Q: What does RPBE give for Mn2AuZn (P4/mmm) (remark: not the ground state)?
A: The N(E) within ~0.2 eV of EF is 0.574 states/eV per atom, the average band velocity magnitude at EF is 4.649 10⁵ m/s, the spin polarization around the Fermi energy is -41.61 % and the largest local magnetic moment (spin contribution) is 3.705 Bohr magnetons.

Q: What does PBEsol give for hexagonal MoN2Zr (#187)?
A: The N(E) within ~0.2 eV of EF is 0.543 states/eV per atom and the average band velocity magnitude at EF is 2.469 10⁵ m/s.

Task: estimate the PBE result for SiGe (P2/c).
Answer: N(E) within ~0.2 eV of EF 0.383 states/eV per atom

Q: What does PBEsol give for rhombohedral AlCo4Fe2In (#166) (under biaxial strain of +3.6% in the (0001) plane, other dimensions fixed) (remark: doubtful)?
A: The N(E) within ~0.2 eV of EF is 0.332 states/eV per atom and the spin polarization around the Fermi energy is 31.88 %.